Computed values

With r²SCAN+U, we obtain for KTiO2 [I-4] a maximum local moment m_max of 0.65 Bohr magnetons, a Js of 0.18 T and an energy gain of the FM state over the most stable alternative spin configuration of 6 meV per magnetic atom.

Calculations on KZnMnF₆ [No. 70] with r²SCAN yield an atomic volume of 13.8 Å³/atom.

Calculations on Cu₂SiSe₂S [No. 9] with HSE yield a net magnetization of 0.00 μB/atom.

With r²SCAN, we obtain for Ru3ZnSi2 [P4/mmm] a density ρ of 9.26 g/cc, an energy relative to competing phases of 2 meV/atom, a cohesive energy per atom of 5.45 eV atom⁻¹ and a DOS at EF of 0.66 per eV per atom.

Calculations on PrMg₂Zn₄ [No. 139] with r²SCAN yield a formation energy per atom of -0.25 eV atom⁻¹.

Calculations on Ga₂Te₃ [No. 9] with GGA-PBE yield a formation energy per atom of -0.32 eV atom⁻¹. As measured, Ga2Te3 (α, F-43m) has a formation enthalpy of -239 kJ/mol.

Calculations on HfOsAs [P-62m] (compare: mixture) with RPBE against the same mixture yield a RPBE energy relative to the mixture of competing phases of 131 meV/atom.

With HSE, we obtain for CaAg₂F₈ [No. 97] a theoretical smallest direct gap of 3.53 eV.